We ran DFT-r2SCAN on orthorhombic Rh₂FeSi (Cmcm, orthorhombic) and found that its main component Vzz of the EFG tensor at Rh is -1.81 ×10²¹ V/m², its Rh quadrupolar asymmetry parameter ηQ is 0.97, its main component Vzz of the EFG tensor at Fe is 4.01 ×10²¹ V/m², its Fe quadrupolar asymmetry parameter ηQ is 0.55, its main component Vzz of the EFG tensor at Si is -3.99 ×10²¹ V/m² and its Si quadrupolar asymmetry parameter ηQ is 0.84. We ran DFT-r2SCAN on trigonal Ba₃GaSb₂O₉ (P-3m1, trigonal) and found that its maximum ρλ over the transport axes is 135 ×10⁻¹⁶ Ω m². We ran r²SCAN+U on double perovskite La₂FeCrO₆ (P2₁/c, monoclinic) and found that its elastic stiffness C46 is 2.2 GPa. We ran DFT-r2SCAN on triclinic Na₄IrO₅ (P-1, triclinic) and found that its energy separation to the next valence band of the same spin is 0.00 eV. When rhombohedral LaFeO3 (R-3c) is calculated with r²SCAN+U, the in-plane (ab) hole effective mass is 1.2 m_e and the hole effective mass along the c axis is 0.98 m_e. When CrCoRu (P21/m) is calculated with DFT-r2SCAN, the bulk modulus K is 167 GPa. We ran r²SCAN+rVV10 on rhombohedral Cs₂Rb₂BeSb₂ (R-3m, rhombohedral) and found that its formation energy per atom is -0.50 eV/atom. When orthorhombic NiFe₂Te₂ (Ibam, orthorhombic) is calculated with r²SCAN+rVV10, the main component Vzz of the EFG tensor at Te is 8.95 ×10²¹ V/m² and the Te quadrupolar asymmetry parameter ηQ is 0.48. When hexagonal SrLa₂Ga₆ (P6/mmm, hexagonal) is calculated with DFT-r2SCAN, the atomic volume is 24.4 Å³/atom. When trigonal Ba₃Al₂MoO₈ (P-3m1, trigonal) is calculated with r²SCAN+U, the main component Vzz of the EFG tensor at Al is -3.31 ×10²¹ V/m², the Al quadrupolar asymmetry parameter ηQ is 0.00, the magnitude of the Al quadrupole coupling constant is 11.7 MHz, the frequency of the uppermost Al NQR line is 3.52 MHz, the main component Vzz of the EFG tensor at Mo is 15.3 ×10²¹ V/m² and the Mo quadrupolar asymmetry parameter ηQ is 0.08. We ran DFT-r2SCAN on FeRu2Ir (Pnma) and found that its magnitude of the spin contribution to the iron magnetic moment in the presence of SOC is 2.82 μB. We ran DFT-r2SCAN on CePa9O20 (P-1) and found that its Ce 5d orbital occupancy per atom is 1.2, its EF-referenced center of mass of the occupied Ce 5d partial DOS is -6.43 eV, its Ce 4f orbital occupancy per atom is 1.2, its EF-referenced center of mass of the occupied Ce 4f partial DOS is -1.09 eV, its Pa 6d orbital occupancy per atom is 1.4 and its EF-referenced center of mass of the occupied Pa 6d partial DOS is -6.97 eV.